Computed values

Within r²SCAN with HSE06 band edges, the point defect Sn_Ti in tetragonal barium titanate (remark: the perfect host is probably unstable at 0 K) is found to have an only thermodynamically stable charge state of 0.00 e.
Within r²SCAN+rVV10, an inhibitor layer of benzotriazole (bound by benzotriazole → C6H5N3*) on bare Ru(0001) (1.57 nm² cell, 0.6 molecules per nm²) is found to have an electron work function of 4.45 eV.
Within transition-state theory on rev-vdW-DF2//r²SCAN+rVV10, MoCl5 adsorbed on a full inhibitor layer of benzotriazole (bound by benzotriazole → C6H5N3*; 2.0 per nm²), less one molecule per cell, on clean tungsten (110) surface (supercell area 1.48 nm², p_gas = 10 Pa) (remark: not checked against measurements; with estimated vibrations) is found to have a log10(equilibrium coverage) of the molecularly adsorbed species at 400 °C, as a fraction of sites and with reactions neglected of 0.0.
the gas-phase reaction Sn(tBu)(NMe2)3 + NH3 → Sn(NH2)(NMe2)3 + isobutane was studied in PBE0-D3(BJ), where its imaginary frequency of the transition state (absolute value) equals 1378 cm^-1, its breaking N-H bond length in the transition state equals 1.208 Å, its breaking Sn-C bond length in the transition state equals 2.836 Å, its d_TS(C-H), forming bond equals 1.527 Å and its d_TS(Sn-N), forming bond equals 2.192 Å.
Within PBEsol, the tetragonal P42/nmc phase of Hf0.5Zr0.5O2 with 1.56% of the O sublattice left vacant without charge compensation (epitaxial constraint: polar phase (001), biaxial strain -2%, orientation of lowest energy for this phase, 1 SQS, Hf16Zr16O63) (remark: the same calculation in r2SCAN+rVV10 missed its lab check; functionals disagree widely) is found to have a direction-averaged clamped-strain static permittivity of 62.5, a static ε_zz at fixed strain (z along both the film normal and the fourfold axis) of 18.7, a minimum principal value of the static relative permittivity tensor at fixed strain of 18.7, a middle eigenvalue of the static dielectric tensor at fixed strain of 70.7 and a greatest principal value of the static relative permittivity tensor at zero strain change of 98.1.
a bilayer of α-In2Se3 (fourfold side up) on α-In2Se3 (fourfold side down) in AbBcA BaCcB stacking (under a vertical pressure of 0.5 GPa, sites lettered from the bottom, anions in capitals) was studied in optB86b-vdW (remark: not checked against measurements; a layer's own planes slip at some shifts, so it may keep its form only by symmetry; sensitive to the choice of valence shells), where its interlayer distance between facing atomic planes equals 2.835 Å.
Within r²SCAN, wurtzite AlN co-doped with Zn (4.17% of cation sites) and Zr (4.17% of cation sites) (stress-free, Al44Zn2Zr2N48 SQS supercell, one configuration) (remark: the same calculation in r2SCAN+rVV10 missed its lab check) is found to have a high-frequency dielectric constant perpendicular to the c axis of 4.41 and a high-frequency dielectric constant parallel to the c axis of 4.63.
Fe on Ga's site next to a vacancy of N in wurtzite GaN [P63mc] (charge 0, spin 2, about Cs symmetry, nucleus: N with 3 Ga at 1.92 to 1.95 Å and 1 Fe at 1.99 Å, 1.99 Å from the atom with the most spin) was studied in HSE06, where its net p-electron spin within the atom's projector augmented-wave sphere equals 0.038 electrons.
near-interfacial V_O in an amorphous SiO2/InGaZnO4 bilayer, both layers amorphous (2.2 Å into the amorphous InGaZnO4 from interface 1, total charge +1, reaction: H in the O vacancy → the vacancy + H on a nearby anion) was studied in HSE06 + transition-state theory with a kT/h prefactor (remark: one path at one site in one model; an end point may not be fully relaxed; may include a change elsewhere in the stack; the products have a lower arrangement; not checked against measurements), where its base-10 logarithm of the reverse rate constant (s⁻¹) including zero-point energy at 125 °C equals -1.3 and its base-10 logarithm of the reverse rate constant (s⁻¹) including zero-point energy at 400 °C equals 4.8.
Within LAK on r²SCAN geometries, B-doped Ge (Fd-3m, 6.8×10²⁰ cm⁻³, 1.56 at.% substitutional B) (neutral dopants arranged periodically, fixed undoped r2SCAN cell, without spin-orbit interaction, E_c evaluated at L) (remark: not checked against measurements) is found to have a hole Fermi energy (E_v − E_F) with the acceptors replaced by host atoms and their holes compensated by jellium of 0.321 eV.
Within rev-vdW-DF2, *C2H4 + *O → *CH2CH + *OH on Ir(211) (remark: this method missed its lab check) is found to have a reaction barrier referenced to the separately adsorbed reactants of 1.71 eV.
An O atom (bonded to 1 In and 3 Zn at 1.96 to 2.14 Å) in amorphous In-Zn-O with In:Zn = 1:5 (non-defective cell, melt-quench realization 1) was studied in LAK on r²SCAN geometries (remark: such values missed their lab check; a learned potential made the glass), where its C_Q(¹⁷O) equals -1.96 MHz.
The reaction S-S + HF → S-F + H-S of one molecule with one S-S bond in amorphous GeS2 (at one 2.05 Å bond picked as typical, with the attacked S bonded to 1 S and 1 Ge, and the leaving S to 2 S at an angle of 107° to the bond) was studied in r²SCAN+rVV10 (remark: barely checked against measurements; a learned potential made the glass; other bonds change too; probably about 0.2 eV too low, to judge by coupled cluster on molecules; the highest of 2 saddles; a higher saddle may lie on the way), where its energy of the activated complex relative to the free gas and the bare glass equals 2.27 eV and its activation energy E_a from the lowest-energy pre-reaction state at the bond equals 2.63 eV.
Within rev-vdW-DF2, cyclo[C(CH2CH3)CH2CH2CH2CH] adsorbed on Ni(111) (remark: this method missed its lab check) is found to have an adsorbate binding energy (negative = attractive) of -1.08 eV and a formation energy w.r.t. CH4(g) + H2(g) of 4.80 eV.
Si-O scission by OH⁻(aq) in SiF3-OSi(CH3)3 (silylated oxide/low-k cluster model) (3 additional explicit water molecules, 1 M etchant, associative mechanism) was studied in r²SCAN-D4/SMD//B3LYP-D4 (remark: this method missed its lab check; the change with temperature is unreliable), where its log10(k_Eyring/s⁻¹) per bond at 80 °C with 1 mol/L etchant equals 3.3.
Within PBEsol, Al at the Ir(111)/TiN(111) coincidence interface with Ti-terminated TiN (solute coverage 1 atom per 1.02 nm², 16:13 coincidence cell, 13.9° rotation, TiN strained 0.8% and 0.8%) (remark: the same calculation in r2SCAN missed its lab check; an idealized interface, with no sites tried inside the TiN; the conductor would break within itself first) is found to have a Rice-Wang change in work of separation per solute atom, solute on the Ir fracture surface (negative if embrittling) of -0.56 eV.
Within r²SCAN molecular dynamics, the recoil ejection of NH from the surface of β-Si3N4(0001) with 6.0 Si-H and 6.0 NH per nm² (single 11.21 eV recoil event, entire NH fragment knocked perpendicularly away from the surface, initially held by 2 N–Si bonds with its N atom 1.22 Å lower than the highest atom, lateral cell area 1.50 nm², 0 K) is found to have a sum of the sphere-projected local magnetic moments on the NH at 80.44 fs of 1.23 Bohr magnetons and a sum of the sphere-projected local magnetic moments on the NH at 106.24 fs of 1.27 Bohr magnetons.
the gas-phase abstraction Ru(PhEt)(chd) + H → Ru(cyclo[C(CHCH3)CHCHCHCHCH])(chd) + H2 (PhEt: ethylbenzene, chd: 1,3-cyclohexadiene) was studied in PW6B95-D3(BJ)//ωB97X-D3(BJ) (remark: the same calculation in ωB97M-V missed its lab check on transition metals' reaction enthalpies), where its ΔH_rxn at 298 K equals -66.3 kJ mol⁻¹.
Within r²SCAN+rVV10 on r²SCAN geometries, an extra Ca atom in amorphous hydrogenated SiC (SiC:H) containing 42% H (most stable site in each amorphous cell, cell-averaged) (remark: not checked against measurements; the glass is a bond-switching model; a charge between them is left out, as it didn't stay on the guest) is found to have a charge-state transition level (+2/0) referenced to the VBM of 0.99 eV.
An O atom (neighbours Zn at 1.89 Å (which has 4 O), Zn at 1.94 Å (4 O), Ga at 2.01 Å (5 O), In at 2.34 Å (6 O)) in InGaZnO4 in the amorphous phase (defect-free, melt-quenched sample 2, broadened by 1 eV, energy scale aligned to the experimental peak of ZnO) was studied in LAK with a full core hole on r²SCAN geometries (remark: such values missed their lab check; a learned potential made the glass), where its oxygen K-edge photoabsorption onset (defined by σ reaching 0.25 Mb) equals 532.27 eV, its centre of gravity of the oxygen K-edge X-ray absorption spectrum over 528–548 eV equals 538.77 eV, its oxygen K-edge absorption peak energy (1st of 3 peaks) equals 533.9 eV, its O K-edge XAS peak position (peak 2 of 3) equals 537.8 eV and its oxygen K-edge NEXAFS peak position (3rd peak out of 3) equals 543.9 eV.
the reaction BF2(OH)(g) → BF(OH)(g) + F(g) was studied in r²SCAN-D4//ωB97X-D3(BJ) (remark: not checked against measurements), where its BDE at 0 K equals 7.07 eV.
the Co_Al substitutional defect at the (101) symmetric [010]-tilt grain boundary in θ-CuAl2 (areal solute density 1/0.92 nm⁻²) was studied in PBEsol (remark: not checked against measurements; a lower structure of the clean boundary exists), where its Rice-Wang strengthening energy per solute atom (positive = strengthening, negative = embrittling), solute in its most stable site on either fracture surface equals 0.80 eV.
Within dielectric-dependent range-separated hybrid r²SCAN, As_Te in free-standing monolayer 2H-MoTe2 (remark: a charge is only barely stable; such values missed their lab check) is found to have a charge-state transition level (+1/0) referenced to the VBM of 0.07 eV, a charge-state transition level (+1/0) under the CBM of 1.83 eV and a position of the +1/0 defect transition level relative to E_vac of -5.33 eV.
Within rev-vdW-DF2//r²SCAN+rVV10, the reaction [C2H3O]* + Ru(EtCp)2 → EtCp* + [C2H3O]Ru(EtCp)* (Ru(EtCp)2 = bis(ethylcyclopentadienyl)ruthenium) at a full inhibitor layer of acetic acid (bound by AcOH → C2H3O* + O* + ½ H2; 3.9 per nm²) on clean molybdenum (110) surface (surface cell area 1.54 nm²) (remark: not checked against measurements; a product has no bond to the surface, and might desorb) is found to have an energy change of reaction from isolated reactants to adsorbed products of 1.43 eV.
Within rev-vdW-DF2 on r²SCAN+rVV10 geometries, the reaction Si-N + H2 → Si-H + H-N of one molecule with one Si-N bond in a-SiCN:H with 39 at.% H (modeled as Si36N22C28H54) (avg. over 3 typical bond sites) (remark: barely checked against measurements; the glass is a bond-switching model; probably about 0.2 eV too low, to judge by coupled cluster on molecules; at some sites a higher saddle may lie on the way) is found to have an energy of the activated complex relative to the free gas and the bare glass of 2.31 eV and an activation energy E_a from the lowest-energy pre-reaction state at the bond of 2.38 eV.
The point defect Cl_i in AlMo3 [Pm-3n, No. 223] (most stable position, Cl coordination: 3 Mo + 2 Al, Cl source: Cl2(g)) was studied in r²SCAN+rVV10 on rescaled r²SCAN geometries (remark: not checked against measurements), where its heat of solution without zero-point correction equals 6.29 eV and its solution energy including r2SCAN zero-point energy equals 6.34 eV.
wurtzite Al0.67Sc0.33N with B on 2.08% of the cation sites (stress-free, one quasi-random Al31Sc16BN48 cell) was studied in r²SCAN, where its longitudinal bulk acoustic wave velocity along the c axis, open circuit equals 8.87 km s⁻¹.
Within DD-PBE0 on HSE06 geometries, the H_i–H_i center in B1 magnesium oxide (charge +1, spin 1/2, about D2h symmetry, nucleus: H with 1 O at 1.11 Å, 1 H at 1.27 Å and 2 Mg at 1.91 Å, part of the defect, 1.11 Å from the atom with the most spin, mean of 2 alike) (remark: this charge is never the stable one) is found to have an isotropic hyperfine constant a of the ¹H nucleus of 118 MHz, an electron–nuclear dipolar coupling A_dip of ¹H (A∥ = A_iso + 2A_dip) of 44.4 MHz and a N↑ − N↓ in the atom's Voronoi cell of 0.201 electrons.
dissociation of adsorbed AlCl3F into AlCl3* and F* on Al-terminated Al3Ta(110) was studied in rev-vdW-DF2, where its Al-F bond length in the transition state (breaking bond) equals 3.09 Å, its imaginary frequency of the transition state (magnitude, rigid slab) equals 96 cm^-1, its net atomic Bader charges summed over the adsorbate in the transition state equals -1.97 e and its ZPE correction to the forward barrier equals -0.02 eV.
Trichloro(cyclopentadienyl)hafnium adsorbed on a full inhibitor layer of bis(dimethylamino)dimethylsilane (bound by SiMe2(NMe2)2 + H* → SiC4H12N* + C2H7N; 1.7 per nm²) on amorphous HfO2 with 6.7 OH per 100 Å² of surface (surface cell area 1.19 nm²) was studied in transition-state theory on HSE06-D3(BJ)//r²SCAN+rVV10 (remark: not checked against measurements; one patch of a glass that a learned potential made; with estimated vibrations), where its log10 of the first-order rate constant for molecular desorption in s⁻¹ at 150 °C equals 10.2, its log10 of the first-order rate constant for molecular desorption in s⁻¹ at 250 °C equals 11.7 and its log10 of the first-order rate constant for molecular desorption in s⁻¹ at 350 °C equals 12.6.
O_i defect in amorphous In-Ga oxide, cation ratio In:Ga = 3:1 (at a site where it rests at charge 0 as a peroxide ion, with O bonded to In at 2.18 Å, In at 2.20 Å, In at 2.37 Å, and O bonded to Ga at 2.14 Å, In at 2.19 Å) was studied in r²SCAN (remark: a learned potential made the glass; not checked against measurements, and a related check on crystals missed; a single hole may be bound too weakly; one site in one model), where its effective electron–electron correlation energy U equals -1.14 eV.
the reaction star-C4* → CCC* + C* on Si-terminated TaSi2(10-12) (star-C4: three bare carbon atoms around a fourth) was studied in harmonic transition-state theory on RPBE//rev-vdW-DF2 (remark: the surface itself rearranges), where its log10 of the forward rate coefficient in s⁻¹ at 200 °C equals 4.2, its log10 of the forward rate coefficient in s⁻¹ at 300 °C equals 5.8 and its log10 of the forward rate coefficient in s⁻¹ at 400 °C equals 7.0.